According to r2SCAN+rVV10, a surface O atom (bonded to Si, and to Si of the adsorbate; accepting an H bond from O; 0.1 Å above the adsorbate-free surface's top heavy atom) beside the adsorbed product of the step O-H* + SiMe3(NMe2) → O-SiMe3* + HNMe2 on (0001) surface of α-quartz (SiO₂) with 9.7 geminal silanol groups per nm² (coverage 0.70 per nm²) (remark: the product may have lower forms) has a d_O-Si of 1.62 Å, an interatomic distance of the O-Si bond (substrate to adsorbate) of 1.68 Å and an acceptor···H separation in the H bond accepted from O–H of 1.80 Å.